[r²SCAN (four layers)] O adsorbed on a Ni/Cu/Ni(111) sandwich structure strained by +1%: O adsorption energy at 1/4 ML = -2.97 eV, O adsorption energy from 1/4 to 1/2 ML = -1.75 eV